DFT results

compound; symmetry; system; theory; ionization energy [eV]
HfSnO₄(010) surface; P2₁/c, #14; 7.2 Å thick film; DFT (PBE); 7.70
cubic rubidium hexabromostannate(111) surface; -; 6.4 Å thick film; DFT-LDA; 6.63